Q: What does MACE-MPA-0+D3(BJ) (machine-learned potential) give for Ag2Cd2CsRbSe4 (P-4m2, no. 115) (superlattice period 1 + 1)?
A: The bulk modulus B0 is 26 GPa.

Task: estimate the PBEsol+SOC result for CoRh3 (Pm-3m, no. 221).
Answer: density of states N(E) averaged over approximately EF ± 0.4 eV 1.478 states/eV per atom, maximum atom-resolved spin moment 1.769 μB and maximum on-site orbital magnetic moment (absolute value) 0.085 μB

Q: What does DFT-r2SCAN give for HfW2N (P4/nmm)?
A: The ΔEf is -0.89 eV per atom.

Task: estimate the AM05 result for As2CuLaNaNi (P-6m2, no. 187) (superlattice period 2 + 2).
Answer: average volume per atom 20.0 Å³ per atom